Within GGA-PBEsol, Ta2AsP (P-6m2, No. 187) (uniaxial strain ∥ [11-20]: +1%) is found to have an average transverse strain of -0.264 %.
Hf2Ti2C3N (R3m, No. 160) (uniaxial strain ∥ [1-100]: -1.6%) was studied in GGA-PBE, where its average transverse strain equals 0.332 %.
Within GGA-PBEsol, Mg2Cd2HgS5 (R3m, No. 160) (uniaxial strain ∥ [0001]: -0.75%) is found to have an average transverse strain of 0.246 %.
Within r²SCAN, PdAuAg6 (P4/mmm) (-2% uniaxial strain along [001]) is found to have an average transverse strain of 0.906 %.
Cd4ZnSe4Te (R3m) (+1% uniaxial strain along [0001]) was studied in GGA-PBE, where its average transverse strain equals -0.298 %.
manganese nickel nitride (Mn3NiN) (P4/mmm, No. 123) (uniaxial strain ∥ [110]: -1%) was studied in GGA-PBEsol (remark: doubtful), where its average transverse strain equals 0.294 %.
GaAlAsSb (P3m1, No. 156) (uniaxial strain ∥ [0001]: +0.8%) was studied in GGA-PBE, where its average transverse strain equals -0.132 %.
Within LDA, Al2PAs (P3m1, No. 156) (uniaxial strain ∥ [11-20]: +1%) is found to have an average transverse strain of -0.265 %.
Within GGA-PBEsol, GeSiO4 (P-421m) (+1.5% uniaxial strain along [001]) is found to have an average transverse strain of -0.486 %.
Ga5P2As3 (R3m, No. 160) (uniaxial strain ∥ [11-20]: +0.75%) was studied in GGA-PBEsol, where its average transverse strain equals -0.172 %.
Within PBE+D3(BJ), Ga2SeS (P3m1, No. 156) (uniaxial strain ∥ [11-20]: +1%) is found to have an average transverse strain of -0.246 %.
HfTa4NbC6 (P3m1, No. 156) (uniaxial strain ∥ [11-20]: +2.4%) was studied in GGA-PBEsol, where its average transverse strain equals -0.569 %.
δ-gallium selenide (uniaxial strain ∥ [11-20]: -0.5%) was studied in r2SCAN+D3(BJ), where its average transverse strain equals 0.118 %.
Within r²SCAN, Ba2TiSnO6 (P4/mmm, No. 123) (uniaxial strain ∥ [001]: +1.2%) is found to have an average transverse strain of -0.294 %.
Within rev-vdW-DF2, Ge2BiSbS5 (R3m, No. 160) (uniaxial strain ∥ [1-100]: +1.5%) is found to have an average transverse strain of -0.504 %.
Within GGA-PBEsol, MgCdTe2 (P-4m2) (-2.4% uniaxial strain along [001]) is found to have an average transverse strain of 0.966 %.
Within GGA-PBEsol, TiHfCN (R-3m, No. 166) (uniaxial strain ∥ [11-20]: -2%) is found to have an average transverse strain of 0.445 %.
tetragonal tungsten disilicide (uniaxial strain ∥ [001]: -3.6%) was studied in GGA-PBE, where its average transverse strain equals 0.661 %.
ScLaBiFeO6 (R3, No. 146) (uniaxial strain ∥ [0001]: -1.5%) was studied in r²SCAN (remark: not the ground state), where its average transverse strain equals 0.290 %.
InGa3Se2S2 (P3m1, No. 156) (uniaxial strain ∥ [1-100]: -3%) was studied in PBE+D3(BJ), where its average transverse strain equals 0.696 %.
TiAl (P4/nmm) (+2% uniaxial strain along [110]) was studied in GGA-PBEsol, where its average transverse strain equals -0.752 %.
Within GGA-PBEsol, Al5GaN6 (P31m) (-4.5% uniaxial strain along [0001]) is found to have an average transverse strain of 1.084 %.
Within PBE+D3(BJ), TaWS2Se2 (P3m1) (-1.5% uniaxial strain along [11-20]) is found to have an average transverse strain of 0.261 %.
BaSrHfZrO6 (R-3m) (-1% uniaxial strain along [1-100]) was studied in GGA-PBEsol, where its average transverse strain equals 0.269 %.